| Crystal | Space group | Method | Shortest Mg–Rh bond length [Å] | Shortest Mg–Ag bond length [Å] |
|---|---|---|---|---|
| AgMg3Rh2 | P4/mmm, tetragonal | r2SCAN meta-GGA | 2.64 | 2.85 |